{"formula": "polar orthorhombic (Pca21) Hf0.5Zr0.5O2 with Ca on 3.12% of the cation sites and compensating vacancies on 1.56% of the O sites", "case": "zero stress, single Zr16Hf15CaO63 SQS, single domain, axis 1 ∥ long axis, axis 3 ∥ P (fluorite reference)", "xc": "DFT-PBEsol", "remark": "not checked against measurements", "elastic stiffness C44 [GPa]": 82, "elastic stiffness C55 [GPa]": 80, "elastic stiffness C66 [GPa]": 114}
{"formula": "reaction Ru(cymene)* → Ru(cyclo[C(CH(CH3)2)CHCHC(CH2)CHCH])* + H* on Ru(0001)", "case": "cymene: p-cymene", "xc": "optB88-vdW//rev-vdW-DF2", "remark": "this method puts whole depositions too far uphill", "reaction energy with each species adsorbed separately [eV]": -0.20}
{"formula": "gaseous BMe(NEtMe)", "case": "name: (ethylmethylamido)(methyl)boron", "xc": "ωB97M-V without VV10//ωB97X-D3(BJ)", "electric dipole moment [D]": 1.94}
{"formula": "gaseous TiMeF", "case": "name: fluoro(methyl)titanium", "xc": "ωB97X-D3(BJ)", "vibrational zero-point energy [eV]": 0.962, "lowest vibrational frequency in the harmonic approximation [cm⁻¹]": 95, "highest ν_harm [cm⁻¹]": 3124}